Calculated properties

Ni5Te8 (C2/m, no. 12) by PET-OMat-S (machine-learned potential) => formation enthalpy -0.22 eV per atom
Si5S6 (C2/m) by HSE06 (remark: doubtful: it includes the strain energy of another functional's geometry) => formation enthalpy -0.02 eV per atom
AgGa4Zn5 (R-3m, no. 166) by PBEsol => formation enthalpy 0.02 eV per atom
AlRuS6Sr2 (Fm-3m, no. 225) by r²SCAN => formation enthalpy -1.08 eV per atom
AgBr5ClCs2Sn (I4mm, no. 107) by PET-OMAD-S (machine-learned potential) => formation enthalpy -1.26 eV per atom
FeCoPtAu5 (Pmm2) by WC (remark: doubtful: it includes the strain energy of another functional's geometry) => formation enthalpy 0.15 eV per atom
CV3 (Pnma, no. 62) by HSE06 => formation enthalpy -0.45 eV per atom
NaAg3SnTe4 (P-43m) by HSE06 (remark: doubtful: it includes the strain energy of another functional's geometry) => formation enthalpy -0.24 eV per atom
Y2Au6Al (C2/m) by SG4 => formation enthalpy -0.64 eV per atom
CoNiRu2 (P4/mmm, no. 123) by PET-OMat-S (machine-learned potential) => formation enthalpy 0.17 eV per atom
C24H12Br6 (P-1) by LDA (remark: doubtful: it includes the strain energy of another functional's geometry) => formation enthalpy 0.10 eV per atom
Tl2Cu2SnSe4 (C2/m) by HSE06 (remark: doubtful: it includes the strain energy of another functional's geometry) => formation enthalpy -0.39 eV per atom
MnPt (P4/mmm) by rSCAN (remark: doubtful: it includes the strain energy of another functional's geometry) => formation enthalpy -0.74 eV per atom
Cu4NiS5 (I-4, no. 82) by PBEsol => formation enthalpy -0.26 eV per atom
Fe5NiPdPt (Amm2, no. 38) by MACE-MPA-0 (machine-learned potential) => formation enthalpy -0.04 eV per atom
NbIr (Pmma) by SCAN => formation enthalpy -0.68 eV per atom
AgAu6Pt (I4/mmm, no. 139) by r²SCAN+rVV10 (remark: doubtful: it includes the strain energy of another functional's geometry) => formation enthalpy -0.01 eV per atom
CaSn2Bi2 (P63/mmc) by r²SCAN => formation enthalpy -0.23 eV per atom
AlCuSSe (C2/m) by PBEsol => formation enthalpy -0.62 eV per atom
Au6MnTi (C2/m, no. 12) by HSE06 => formation enthalpy -0.29 eV per atom
Ga2Se4Zn (R3m, no. 160) by vdW-DF3-opt2 (remark: doubtful: it includes the strain energy of another functional's geometry) => formation enthalpy -0.48 eV per atom
N4Sc3Zr2 (R-3m, no. 166) by r²SCAN+SOC => formation enthalpy -1.88 eV per atom
In2PdRh (P4/mmm, no. 123), P4/mmm configuration 1 prior to optimization by HSE06 => formation enthalpy -0.67 eV per atom
Al2Co3Mn (P-3m1, no. 164) by OFR2 (remark: doubtful: it includes the strain energy of another functional's geometry) => formation enthalpy -0.46 eV per atom
S2Te4Ti2W (P3m1, no. 156) by vdW-DF-cx (remark: doubtful: it includes the strain energy of another functional's geometry) => formation enthalpy -0.60 eV per atom
USb2 (Pnma) by r²SCAN => formation enthalpy -0.54 eV per atom [experimental value: USb2 (P4/nmm): formation enthalpy -176 kJ/mol (298 K)]
Cd4SSe2Te (P2/m) by LDA (remark: doubtful: it includes the strain energy of another functional's geometry) => formation enthalpy -0.38 eV per atom
MnNi5 (Cmmm, no. 65) by LDA (remark: doubtful: it includes the strain energy of another functional's geometry) => formation enthalpy 0.00 eV per atom
6R-S2Ta by RPA@r²SCAN (remark: doubtful: it includes the strain energy of another functional's geometry) => formation enthalpy -1.24 eV per atom [experimental value: S2Ta (phase not stated): formation enthalpy -84.6 kcal/mol (298 K)]
Mg4Pd3Cu (R-3m) by PET-OMat-S (machine-learned potential) => formation enthalpy -0.57 eV per atom
Ga2Mg2S2Se3 (P-3m1, no. 164) by r²SCAN+D3(BJ) => formation enthalpy -1.17 eV per atom
GeLi8 (I4/mmm, no. 139) by PBEsol => formation enthalpy -0.14 eV per atom